{"formula": "Bi4 Cd1 Si2 Zn1", "sg": "I-4, no. 82", "xc": "r²SCAN+SOC", "remark": "doubtful: it includes the strain energy of another functional's geometry", "mixing enthalpy with respect to I-42d CdSiBi2 and I-42d ZnSiBi2 [meV atom⁻¹]": 5.656}